- orthorhombic SiSe$_{2}$: rev-vdW-DF2 density 3.71 g/cm3, E$_{hull}$ (compound itself excluded from the hull) 18 meV atom⁻¹ [observed: density 3.65 g/cm³]